{"compound": "Rh5Ag3", "space_group": "Pmm2", "method": "MACE-MPA-0 (machine-learned potential)", "volume per atom [Å^3/atom]": 15.5}
{"compound": "rhombohedral CaAl₂Bi₂", "space_group": "R3̄m", "method": "GGA-PBEsol", "volume per atom [Å^3/atom]": 29.9}